DFT results

tetragonal HgAgRb$_2$F$_6$ in I4/mmm, #139
functional: DFT-r2SCAN
magnetization M: 0.10 μB per atom

tetragonal Co$_9$Cl in I4/mmm, #139
functional: DFT-PBE
theoretical density: 7.20 g/cm³
ΔE vs. competing phases: 71 meV/atom
energy of cohesion: 4.68 eV per atom
N(E$_F$): 1.10 per eV per atom

orthorhombic Ba$_3$Ge$_4$C$_2$ in Ibam, #72
functional: r2SCAN+rVV10
volume per atom: 26.9 Å^3/atom

rhombohedral NiKF$_6$ in R-3m, #166
functional: r2SCAN+U
theoretical density: 3.32 g/cm³
ΔE vs. competing phases: 63 meV/atom
N(E$_F$): 0.62 per eV per atom

Ca2YTaO6 in R3
functional: DFT-r2SCAN
B$_0$: 129 GPa

monoclinic Mn$_3$Na$_2$F$_{12}$ in P2, #3
functional: r2SCAN+U
remark: the magnetic order is undecided
magnetization M: 0.65 μB per atom

triclinic Cs$_3$NiO$_6$ in P-1, #2
functional: r2SCAN+U
calculated E$_g$ (direct): 0.73 eV

tetragonal Be$_2$Rh$_2$Th in I4/mmm, #139
functional: DFT-PBE
theoretical density: 9.81 g/cm³
ΔE vs. competing phases: -5 meV/atom
energy of cohesion: 5.72 eV per atom
N(E$_F$): 0.41 per eV per atom